First-principles data

* β-Si3N4(10-10) surface with 4.5 NH2 groups and 4.5 NH groups per nm², etch step (*N)2SiF2 + HF(g) + HF(g) → (*N)SiF3 + *NH + HF(g) (HF breaking the Si-N back bond, with a second HF as the proton's relay; once the site has reacted with 1 HF), supercell cross-section 1.32 nm²: transition-state theory on RPBE//r2SCAN+rVV10 (remark: r2SCAN+rVV10 missed its lab check on barriers; a higher saddle may lie on the way; a proton is already shared or passed in the adsorbed state) log₁₀[k(25 °C)/s⁻¹] for reaction from the adsorbed complex -21.6, log₁₀[k(250 °C)/s⁻¹] for reaction from the adsorbed complex -6.9, log₁₀[k(600 °C)/s⁻¹] for reaction from the adsorbed complex 1.0
* H abstraction from adsorbed AlH2Cp, giving adsorbed AlHCp and adsorbed H, on Al/Ir-terminated IrAl(110): harmonic transition-state theory on RPBE//rev-vdW-DF2 (remark: an adsorbate's ring lies on the surface, and has nearly left its metal; the saddle has no imaginary mode on a rigid slab) log10 of the reverse reaction rate per site in s⁻¹ at unit coverages and 300 °C 10.7
* adsorbate-free (0001) surface of the α polymorph of Al2O3, band of the symmetric Si-C stretch of CH3 bonded to Si (mixed with the Al-O stretch of O bonded to three Al and Si; one mode per cell) at the reacting site after the step SiMe3(NMe2) → SiMe3* + NMe2*, supercell cross-section 1.4 nm²: rev-vdW-DF2 (remark: other bonds also changed, which the equation doesn't show; the product may have lower forms) ⟨d⟩ of the stretching bonds 1.875 angstrom
* CH3O* on Ir(211) at an EtCp precoverage of 1.6 nm⁻², cell cross-section 1.82 nm^2: rev-vdW-DF2 net adsorbate charge (Bader partitioning of the electron density) -0.44 e, Δφ on adsorption -0.10 eV, highest harmonic wavenumber of the adsorbate 2985 cm-1